{"formula": "β-GaN(110)", "case": "11.1 Å film", "xc": "PBEsol", "ionisation energy [eV]": 5.81, "observed": "GaN (P63mc): ionisation energy 7.5 eV (p-type; sum of electron affinity and band gap)"}
{"formula": "ordered MoSe0.5S0.5Te", "case": "sheet", "xc": "r2SCAN+rVV10", "remark": "doubtful", "ionisation energy [eV]": 5.92}
{"formula": "Bi4PO4Cl(010)", "sg": "C2/m", "case": "3.8 Å film", "xc": "vdW-DF-C09", "ionisation energy [eV]": 4.24}
{"formula": "PbSnS2", "sg": "Amm2", "case": "(010) surface, 8.2 Å film", "xc": "r2SCAN", "ionisation energy [eV]": 5.39}